Simulation summary

SrCaPd₂Zn₂ [P3̄m1] was studied in r²SCAN, where its interband part of Im ε(ω) at a photon energy of 0.5 eV equals 43, its interband part of Im ε(ω) at a photon energy of 0.75 eV equals 23, its interband part of Im ε(ω) at a photon energy of 1 eV equals 8.7, its interband part of Im ε(ω) at a photon energy of 1.25 eV equals 14, its interband part of Im ε(ω) at a photon energy of 1.5 eV equals 19 and its interband part of Im ε(ω) at a photon energy of 2 eV equals 10.